First-principles data

When the etch step (*Ge)(*Si)GeF2 + HF(g) → (*Si)GeF3 + *GeH (HF breaking the Ge-Ge back bond; once the site has reacted with 1 F2) on F-terminated Si0.5Ge0.5(100)-(2×1) with one F per dimer atom (at the Ge initially bonded to F at 1.72 and 1.78 Å, Si at 2.40 Å and Ge at 2.43 Å, breaking its 2.43 Å bond, 1.22 nm² cell) is calculated with HSE06-D3(BJ)//r²SCAN+rVV10 (remark: r2SCAN+rVV10 missed its lab check on barriers; one random arrangement of the alloy), the Ea (from the adsorbed state) is 2.12 eV, the TS energy relative to isolated reactants is 1.68 eV and the back-reaction barrier is 1.46 eV.
When the reaction N-SiH(NMe2)2* + NH2 → N-SiH(NH2)(NMe2)* + NMe2 (ligand's substitution by a radical; following N-H* + SiH(NMe2)3 → N-SiH(NMe2)2* + HNMe2; the grafted Si is bonded to one NH of the surface) on β-Si3N4(0001) with 6.0 NH2 and 6.0 NH per nm² (1.50 nm² cell) is calculated with HSE06-D3(BJ)//r²SCAN+rVV10 with a ωB97M-V cluster correction (remark: not checked against measurements; a barrierless path may exist; an electron probably moves on adsorption; the surface has already gained unpaired spins), the Ea from the adsorbed state is 0.41 eV.
We ran ωB97M-V//r²SCAN+rVV10 on the etch step (*C)2(*CH)CH + H(g) → (*C)(*CH)CH2 + *C• (H• breaking the C-C back bond) on dimerized diamond(100)-(2×1) surface with a full monolayer of H, one per dimer atom (surface unit cell of 1.01 nm²) (remark: r2SCAN+rVV10 missed its lab check on barriers; semilocal DFT tends to lower or remove radicals' barriers) and found that its Ea from the adsorbed state is 1.79 eV, its transition state energy with respect to the separated reactants is 1.86 eV, its transition-state energy relative to the final state, ETS − EFS is 1.10 eV and its effective activation energy Ea,eff (largest uphill climb from any state to a later one) is 1.86 eV.
We ran RPBE//r²SCAN+rVV10 on the reaction O-SnBr3* + H2O → O-SnBr2(OH)* + HBr (co-reactant's ligand exchange; following O-H* + SnBr4 → O-SnBr3* + HBr; the grafted Sn is bonded to one O and one OH of the surface) on hydroxylated rutile SnO2(110) with 4.7 terminal OH and 4.7 μ-OH per nm² (surface cell area 1.29 nm²) (remark: r2SCAN+rVV10 missed its lab check on barriers; sensitive to the slab's thickness) and found that its Ea from the adsorbed state is 0.88 eV, its ETS relative to separated reactants is 0.70 eV, its reverse reaction barrier relative to the adsorbed product state is 0.20 eV and its overall activation energy, largest rise from any state to a later one, with desorption included is 0.88 eV.
When the reaction PH3(g) → PH2* + H* (dissociative adsorption; PH2 goes to the Al atom and H to the N atom) at two bonded surface atoms (bare Al and bare N) on clean AlN(10-10) (1.23 nm² cell) is calculated with HSE06-D3(BJ)//r²SCAN+rVV10 (remark: r2SCAN+rVV10 missed its lab check on barriers), the activation energy Ea measured from the adsorbed state is 0.87 eV, the TS energy relative to isolated reactants is -0.41 eV and the energy barrier in the reverse direction is 2.26 eV.
When the etch step (*O)SiF3 + HCOOH(g) → *OH + SiF3(OCHO)(g) (HCOOH breaking the last Si-O back bond; once the site has reacted with 2 HF) on hydroxylated α-cristobalite SiO2(101) (4.9 OH/nm², single silanols) (1.63 nm² supercell) is calculated with r²SCAN+rVV10 (remark: this method missed its lab check on barriers; a higher saddle may lie on the way; the saddle covers only a later part of the step; the saddle may be that of another motion), the Ea (from the adsorbed state) is 1.03 eV, the TS energy relative to isolated reactants is 0.26 eV and the overall activation energy (maximum energy rise from any state to any later state, desorption included) is 1.32 eV.
We ran rev-vdW-DF2//r²SCAN+rVV10 on the reaction CH3(g) + H* → CH4(g) (abstraction by a radical) at a surface Si atom on H/Si(111) (surface cell area 1.15 nm²) (remark: r2SCAN+rVV10 missed its lab check on barriers) and found that its Ea from the adsorbed state is -0.01 eV, its ETS relative to separated reactants is -0.12 eV, its reverse reaction barrier relative to the adsorbed product state is 1.29 eV and its overall activation energy, largest rise from any state to a later one, with desorption included is 0.10 eV.
When the etch step (*NH)2(*O)Si(OH) + HF(g) + NH3(g) → (*NH)(*O)SiF(OH) + *NH2 + NH3(g) (HF breaking the Si-N back bond, with NH3 as the proton's relay) on amorphous Si2N2O with surface concentrations [NH2] = 1.7 nm⁻², [OH] = 3.4 nm⁻² and [NH] = 3.4 nm⁻² (attack on the 1.73 Å bond of the Si with pre-reaction bonds to O (1.62, 1.66 Å) and N (1.70, 1.73 Å), in a cell of 1.18 nm²) is calculated with RPBE//r²SCAN+rVV10 (remark: r2SCAN+rVV10 missed its lab check on barriers; a higher saddle may lie on the way; a proton is already shared or passed in the adsorbed state; its edge-sharing tetrahedra may be unusually reactive; one patch of a glass that a learned potential made; one site of one small amorphous model; the surface is metastable, as it has a lower form), the Ea (from the adsorbed state) is 1.42 eV.
We ran ωB97M-V//r²SCAN+rVV10 on the ligand transfer F* + GeCl4 → Cl* + GeFCl3, which hands Cl to a top Al atom (originally bonded to 2 O and 2 F) on amorphous Al2O3 with 7.2 F per nm² (1.11 nm² cell) (remark: r2SCAN+rVV10 missed its lab check on barriers; a lower path may exist; one patch of a glass that a learned potential made; the surface is metastable, as it has a lower form) and found that its Ea from the adsorbed state is 0.90 eV, its transition state energy with respect to the separated reactants is 0.27 eV, its activation energy of the reverse reaction, measured from the adsorbed products is 0.35 eV and its overall energy barrier, desorption included (largest energy rise from any state to any later state) is 0.94 eV.
When the reaction Sn-O + NH3 → Sn-NH2 + H-O of one molecule with one Sn-O bond in amorphous ZnSnO3 (at one 2.03 Å bond picked as typical, with the attacked Sn bonded to 6 O, and the leaving O to 1 Zn and 2 Sn at angles of 106° and 128° to the bond) is calculated with rev-vdW-DF2 on r²SCAN+rVV10 geometries (remark: barely checked against measurements; a learned potential made the glass; other bonds change too; probably about 0.2 eV too low, to judge by coupled cluster on molecules; the search is unsure in glasses with a metal; includes the molecule's move from another atom, where it may react more easily; a higher saddle may lie on the way), the barrier to reaction from the molecule's energetically most favourable state beside the bond is 1.19 eV.
When the reaction O-H* + MgCp2 → O-Mg(C5H5)* + CpH (first ligand exchange) on Ge(100)-(2×1) with OH-Ge-Ge-H dimers, all oriented the same way along the row (surface cell area 1.28 nm²) is calculated with ωB97M-V//r²SCAN+rVV10 (remark: r2SCAN+rVV10 missed its lab check on barriers; a higher saddle may lie on the way), the Ea from the adsorbed state is 0.71 eV, the ETS relative to separated reactants is -0.44 eV, the reverse reaction barrier relative to the adsorbed product state is 0.55 eV and the overall activation energy, largest rise from any state to a later one, with desorption included is 0.71 eV.
We ran HSE06-D3(BJ)//r²SCAN+rVV10 on the ligand transfer F* + AlH(CH3)2 → H* + AlF(CH3)2, which hands H to a top Al atom (originally bonded to 5 F) on AlF3 in the amorphous phase (surface unit cell of 1.39 nm²) (remark: r2SCAN+rVV10 missed its lab check on barriers; a higher saddle may lie on the way; one site of one small amorphous model; the barrier may be largely the molecule's release from another site) and found that its Ea from the adsorbed state is 0.98 eV, its transition state energy with respect to the separated reactants is -0.93 eV and its activation energy of the reverse reaction, measured from the adsorbed products is 0.49 eV.
When the etch step *W + *OH + HF(g) → *W-F + H2O(g) (HF turning OH into H2O; once the site has reacted with 1 HF) on bare monoclinic WO3(001) (1.08 nm² cell) is calculated with HSE06-D3(BJ)//r²SCAN+rVV10 (remark: not checked against measurements; the barrier may be largely the molecule's release from another site), the Ea from the adsorbed state is -0.05 eV, the transition state energy with respect to the separated reactants is -0.54 eV and the activation energy of the reverse reaction, measured from the adsorbed products is 0.12 eV.
When the etch step *TiF + HF(g) → *TiF-F + H (on 1 O) (HF splitting its H-F bond) on fluorinated rutile TiO2(110) (5.2 terminal F/nm², 5.2 bridging F/nm²) (surface unit cell of 1.15 nm²) is calculated with rev-vdW-DF2//r²SCAN+rVV10 (remark: not checked against measurements; sensitive to the slab's thickness; the surface is metastable, as it has a lower form), the Ea from the adsorbed state is 1.13 eV, the transition state energy with respect to the separated reactants is 0.93 eV, the transition-state energy relative to the final state, ETS − EFS is 0.20 eV and the effective activation energy Ea,eff (largest uphill climb from any state to a later one) is 1.13 eV.
When the reaction Si-N + H2 → Si-H + H-N of one molecule with one Si-N bond in glassy Hf2Si2O5N2 (at the bond giving the lowest saddle point located) is calculated with rev-vdW-DF2 on r²SCAN+rVV10 geometries (remark: barely checked against measurements; a learned potential made the glass; probably about 0.2 eV too low, to judge by coupled cluster on molecules; the search is unsure in glasses with a metal; the attacked bond doesn't fully break; a higher saddle may lie on the way), the barrier to reaction from the molecule's energetically most favourable state beside the bond is 1.26 eV.
We ran r²SCAN+rVV10 on the reaction H2O(g) → OH* + H* (dissociative adsorption; OH goes to the In atom and H to the P atom) at two top atoms that face each other across a trough (bare In and bare P) on pristine InP(110) (1.47 nm² surface cell) (remark: this method missed its lab check on barriers) and found that its activation energy Ea measured from the adsorbed state is 0.88 eV, its TS energy relative to isolated reactants is -0.10 eV and its energy barrier in the reverse direction is 0.16 eV.